Computed values

compound & space group & case & functional & ionization energy [eV] \\
\hline
CdHfF6 & Fm-3m & (001) surface, 12.6 Å film & optPBE-vdW & 9.83 \\